Simulation summary

Q: What does MACE-MPA-0 (machine-learned potential) give for BaZn (space group Cmcm) (remark: doubtful: it relaxed to a cell whose proportions differ from the given one's by over 8%)?
A: The energy relative to the CsCl type structure is 10.90 meV/atom.

Q: What does PET-OMAD-S (machine-learned potential) give for CsI (space group P63/mmc)?
A: The energy relative to the CsCl type structure is 38.65 meV/atom.